Q: What does r2SCAN+rVV10 give for Cs2RbK3I6 (space group C2/m)?
A: The magnitude of the Rb quadrupole coupling constant is 3.58 MHz and the position of the highest-frequency peak in the rubidium NQR spectrum is 1.86 MHz.

Task: estimate the r²SCAN result for K3LuB24 (space group Amm2).
Answer: principal component of the electric field gradient at the lutetium site -5.96 ×10²¹ V/m², EFG asymmetry parameter η at the Lu site 0.72, magnitude of the Lu quadrupole coupling constant 503 MHz and position of the highest-frequency peak in the lutetium NQR spectrum 102 MHz

Q: What does r²SCAN give for Sc2CoAuGa4 (space group Amm2)?
A: The volume per atom is 16 Å³ per atom.

Q: What does r2SCAN+U give for MnSiO3 (manganese metasilicate) (space group C2/c)?
A: The elastic stiffness constant C11 is 140 GPa, the elastic stiffness constant C12 is 70.5 GPa, the elastic stiffness constant C13 is 58.7 GPa, the elastic stiffness constant C22 is 117 GPa, the elastic stiffness constant C23 is 79.4 GPa and the elastic stiffness constant C33 is 274 GPa.

Task: estimate the r²SCAN result for LaMg5Ga3 (space group Cmcm).
Answer: formation energy per atom -0.3 eV per atom

Q: What does r2SCAN+rVV10 give for C10H24Br3HgN (space group P-1)?
A: The nitrogen 2p occupation number per atom is 3.0, the centroid of the occupied N 2p PDOS (E_VBM = 0) is -6.72 eV, the hydrogen 1s occupation number per atom is 0.7, the centroid of the occupied H 1s PDOS (E_VBM = 0) is -4.89 eV, the mercury 5d occupation number per atom is 10 and the centroid of the occupied Hg 5d PDOS (E_VBM = 0) is -5.40 eV.

Q: What does r²SCAN give for K2Hg(SeO3)2 (space group R-3m)?
A: The effective hole mass parallel to the ab plane is 10 m0 and the m_h* (∥ c) is 15 m0.

Task: estimate the r²SCAN result for AuRu(PO4)2 (space group P-1).
Answer: theoretical direct gap E_g^dir 0.54 eV and theoretical energy gap including spin-orbit interaction 0.39 eV

Q: What does r²SCAN give for Sr2NiAs2 (space group C2/m)?
A: The density of states at the Fermi level is 0.50 per eV per atom.

Q: What does r2SCAN+rVV10 give for Sn3IrS8 (space group C2/m)?
A: The ⟨V_Bader⟩(Sn) is 15.0 Å3, the ⟨V_Bader⟩(Ir) is 15.4 Å3 and the ⟨V_Bader⟩(S) is 24.1 Å3.

Task: estimate the HSE result for Sr2NiNpS5 (space group Cmc2_1).
Answer: theoretical VBM–CBM gap 1.9 eV

Q: What does r²SCAN give for Sr2GaSi (space group P2_1/m)?
A: The interband contribution to ε_2 at 0.5 eV is 3.2, the interband contribution to ε_2 at 0.75 eV is 7.0, the interband contribution to ε_2 at 1 eV is 7.7, the interband contribution to ε_2 at 1.25 eV is 10, the interband contribution to ε_2 at 1.5 eV is 12 and the interband contribution to ε_2 at 2 eV is 16.